Simulation summary

Li2PdAs (F-43m) by r2SCAN meta-GGA => crystallographic density Dx 5.88 g/cm^3, formation energy ΔEcp relative to the most competing phases 10 meV atom⁻¹, atomisation energy per atom 3.21 eV/atom, density of states at the Fermi level 0.34 per eV per atom
Ta3Ru4Rh2B6 (P1) by r2SCAN meta-GGA => crystallographic density Dx 12.01 g/cm^3, formation energy ΔEcp relative to the most competing phases 8 meV atom⁻¹, atomisation energy per atom 7.05 eV/atom, density of states at the Fermi level 0.46 per eV per atom
Th3Sb2Te (I4/mmm) by r²SCAN+rVV10 => crystallographic density Dx 9.30 g/cm^3, formation energy ΔEcp relative to the most competing phases 29 meV atom⁻¹, atomisation energy per atom 5.69 eV/atom, density of states at the Fermi level 0.76 per eV per atom
ScIr2 (I-42d) by r2SCAN meta-GGA => crystallographic density Dx 14.36 g/cm^3, atomisation energy per atom 6.91 eV/atom, density of states at the Fermi level 0.539 per eV per atom
ScTcC2 (R-3m) by r2SCAN meta-GGA => crystallographic density Dx 6.42 g/cm^3, formation energy ΔEcp relative to the most competing phases 211 meV atom⁻¹, atomisation energy per atom 6.63 eV/atom, density of states at the Fermi level 0.26 per eV per atom
TlTcO4 (P21/c) by r²SCAN+rVV10 => crystallographic density Dx 6.05 g/cm^3, formation energy ΔEcp relative to the most competing phases -126 meV atom⁻¹, atomisation energy per atom 4.87 eV/atom
TlSrPS4 (Pnma) by r²SCAN+rVV10 => crystallographic density Dx 4.23 g/cm^3, formation energy ΔEcp relative to the most competing phases -19 meV atom⁻¹, atomisation energy per atom 3.98 eV/atom
cesium yttrium pyrophosphate (P2_1/c) by r2SCAN meta-GGA => crystallographic density Dx 3.55 g/cm^3, formation energy ΔEcp relative to the most competing phases -8 meV atom⁻¹, atomisation energy per atom 5.78 eV/atom
Y3InO6 (Ia-3) by r2SCAN meta-GGA => crystallographic density Dx 5.47 g/cm^3, formation energy ΔEcp relative to the most competing phases 30 meV atom⁻¹, atomisation energy per atom 6.52 eV/atom
HfTaNb4 (Pm) by r2SCAN meta-GGA => crystallographic density Dx 10.85 g/cm^3, formation energy ΔEcp relative to the most competing phases 46 meV atom⁻¹, density of states at the Fermi level 1.41 per eV per atom
TiCuZn2 (P4/mmm) by r²SCAN+rVV10 => crystallographic density Dx 7.15 g/cm^3, atomisation energy per atom 3.24 eV/atom, density of states at the Fermi level 0.381 per eV per atom
RbMg2Sb2H (P3m1) by GGA-PBE => crystallographic density Dx 3.44 g/cm^3, formation energy ΔEcp relative to the most competing phases 88 meV atom⁻¹, atomisation energy per atom 2.23 eV/atom
Li2ZnGa (F-43m) by r²SCAN+rVV10 => crystallographic density Dx 4.40 g/cm^3, formation energy ΔEcp relative to the most competing phases -7 meV atom⁻¹, atomisation energy per atom 2.31 eV/atom, density of states at the Fermi level 0.22 per eV per atom
stibiocolumbite (NbSbO4) by r²SCAN+rVV10 => crystallographic density Dx 5.77 g/cm^3, formation energy ΔEcp relative to the most competing phases -36 meV atom⁻¹, atomisation energy per atom 5.84 eV/atom; vs lab value: density = 5.68 g/cm³ (stibiocolumbite)
Al4Si7P5 (P-4m2) by r2SCAN meta-GGA => crystallographic density Dx 2.38 g/cm^3, formation energy ΔEcp relative to the most competing phases 53 meV atom⁻¹, atomisation energy per atom 4.35 eV/atom, density of states at the Fermi level 0.17 per eV per atom
Ca2RhH6 (I4/mmm) by r2SCAN meta-GGA => crystallographic density Dx 3.59 g/cm^3, atomisation energy per atom 3.26 eV/atom, density of states at the Fermi level 0.069 per eV per atom